Q: What does LAK on r²SCAN geometries give for a Zn atom (bonded to 4 O; 2.86 Å from the defect) at interstitial H (charge -1; as H on metal; nearest metals Zn at 1.8 Å, Zn at 1.8 Å, Zn at 2.6 Å, Zn at 2.8 Å and Zn at 2.8 Å) in amorphous ternary oxide containing gallium and zinc in a mole ratio of 1 to 5 (remark: such values missed their lab check; a learned potential made the glass; usually not the lowest form at this charge)?
A: The ⁶⁷Zn NQCC (C_Q) is -17.3 MHz.

Q: What does HSE06 on r²SCAN geometries give for a Zn atom (bonded to 3 O and 1 H; to 4 O without the defect; 1.89 Å from the defect) at an O vacancy holding two H (charge +2; as one H on metal and a hydroxyl; the missing O was bonded to 4 Zn; nearest metals Zn at 1.7 Å, Zn at 2.0 Å, Zn at 2.2 Å, Zn at 2.6 Å and In at 3.1 Å) in amorphous ternary oxide containing indium and zinc in a mole ratio of 1 to 5 (remark: such values missed their lab check; a learned potential made the glass; includes a lasting rearrangement of the glass)?
A: The ⁶⁷Zn NQCC (C_Q) is 27.7 MHz.

Task: estimate the HSE06 on r²SCAN geometries result for a Zn atom (bonded to 3 O; 3.78 Å from the defect) at an O vacancy (charge +2; the missing O was bonded to 3 Ga; nearest metals Ga at 1.8 Å, Ga at 2.2 Å, Ga at 2.5 Å, Zn at 2.9 Å and Zn at 3.8 Å) in amorphous ternary oxide containing gallium and zinc in a mole ratio of 1 to 1 (remark: such values missed their lab check; a learned potential made the glass; includes a lasting rearrangement of the glass).
Answer: ⁶⁷Zn NQCC (C_Q) 49.1 MHz

Task: estimate the LAK on r²SCAN geometries result for a Zn atom (neighbours O at 1.92, 1.98 and 2.00 Å; H at 1.60 Å; nearest metal Zn at 2.69 Å; 1.6 Å from the defect) at an O vacancy holding one H (charge -1; as H on metal; the missing O was bonded to 1 In and 3 Zn; nearest metals Zn at 1.9 Å, Zn at 2.1 Å, In at 2.3 Å, Zn at 2.4 Å and Zn at 2.8 Å) in amorphous ternary oxide containing indium and zinc in a mole ratio of 1 to 2 (remark: such values missed their lab check; a learned potential made the glass; it may ionize in a larger cell; metals trap two of the electrons, and in HSE06 such forms are almost never as stable as charge +1).
Answer: ⁶⁷Zn NQCC (C_Q) 18.1 MHz and quadrupolar asymmetry parameter ηQ 0.64